DFT results

* GaAlNAs (No. 25): PET-OMat-S (machine-learned potential) volume 17 Å3/atom
* 1T-PtTe2: vdW-DF2 (remark: doubtful: it relaxed to a cell whose proportions differ from the given one's by over 8%) D(E) averaged from about 0.2 eV below to about 0.2 eV above EF 0.409 states/eV per atom, mean carrier speed at the Fermi energy 4.109 10⁵ m/s, Voigt–Reuss–Hill shear modulus 14.82 GPa, VRH Young's modulus 38.70 GPa, elastic stiffness constant C11 97.72 GPa, elastic stiffness constant C12 35.98 GPa
* W2Sn2S6TeSe (P3m1): DFT (PBE) D(E) averaged from about 0.4 eV below to about 0.4 eV above EF 0.316 states/eV per atom
* ScNbInC (P-6m2): PET-OMat-S (machine-learned potential) Voigt–Reuss–Hill shear modulus 69.32 GPa, VRH Young's modulus 171.0 GPa, elastic stiffness constant C11 218.9 GPa, elastic stiffness constant C12 69.51 GPa, elastic stiffness constant C13 44.95 GPa, elastic stiffness constant C33 208.0 GPa
* stannite CuZn2GaS4, +1% uniaxial strain along [001]: DFT (PBEsol) electron effective mass m* 0.15 m₀
* LaScO3 (P3m1), at 4 GPa: rSCAN (remark: doubtful) directionally averaged hole effective mass (harmonic mean) 1.979 m₀
* MnFe3 (No. 12), +0.75% uniaxial strain along [100]: TPSS D(E) averaged from about 0.2 eV below to about 0.2 eV above EF 1.631 states/eV per atom, mean carrier speed at the Fermi energy 2.916 10⁵ m/s
* AlP (No. 205), on the lattice of AlAs: MACE-MPA-0 (machine-learned potential) compression modulus 50 GPa; vs experiment: unstrained AlP (F-43m): bulk modulus = 95 GPa